DFT results

crystal, space group, functional, maximum local moment m_max [μ_B], saturation magnetic polarisation J_s [T], absolute DOS spin polarization at E_F [%], min(E_non-FM) − E_FM [meV per magnetic atom]
CdScTeS, I4/mmm, r2SCAN, 0.44, 0.00, 0.00, -7